We ran HISS on near-interfacial O_i defect in an a-ZrO₂/a-SiO₂ stack (0.4 Å deep in a-ZrO₂ from interface 1, 1 O + 1 Zr bonded in charge state +2, 1 Si + 1 Zr bonded in charge state -2) (remark: one site in one model; includes a wider rearrangement of the stack; not converged with the cell's size; the same calculation in HSE06 missed its lab check) and found that its +1/0 trap level above the valence band edge of amorphous ZrO₂ is 1.70 eV and its 0/-2 trap level above the valence band edge of amorphous ZrO₂ is 1.84 eV.

When oxygen vacancy (V_O) close to the interface between amorphous ZrO₂ and amorphous Al₂O₃ (d = 2.0 Å from interface 1 into a-ZrO₂, local coordination 3 × Zr) is calculated with r²SCAN (remark: one site in one model; a metastable level in HSE06; the glass itself may hold the carrier; the defect moves or rebonds away from this site; a nearby site is lower; a lower state of another sort isn't counted; not converged with the cell's size; a lower structure may be missing; the same calculation in HSE06 missed its lab check), the +2/+1 trap level above the valence band edge of amorphous ZrO₂ is 3.51 eV.